r²SCAN+U shifted to the HSE06 gap gives UNpCl6 (R-3) a calculated onset above band gap of 0.03 eV, an onset of direct absorption at 10 per μm of 2.91 eV, a direct absorption at 589 nm of 0.00 per μm and an efficiency of an ideal solar cell 0.5 μm thick by direct absorption of 5.3 %.
r²SCAN+U gives Ba<sub>6</sub>Ni<sub>7</sub>F<sub>26</sub> (Immm) a gap slope with pressure of -23.8 meV/GPa, a calculated gap slope with log volume of 1.80 eV, a calculated least direct gap slope with log volume of 1.84 eV, a log moment slope with log volume of 0.01 and a hydrostatic bulk modulus of 75.6 GPa.
r2SCAN meta-GGA gives Ca<sub>2</sub>AgSi (Fm-3m) a mean Bader basin volume (Ca) of 14.3 Å³, a mean Bader basin volume (Ag) of 29.8 Å³ and a mean Bader basin volume (Si) of 36.3 Å³.
r2SCAN meta-GGA gives Ca<sub>2</sub>Zn<sub>4</sub>Ga<sub>3</sub>Sn (P-4m2) a shear modulus of 30.4 GPa, a Young's modulus of 78.4 GPa, a Poisson ratio of 0.29, a density of 5.61 g/cm³, a hydrostatic bulk modulus of 62.1 GPa and a universal anisotropy index of 0.11.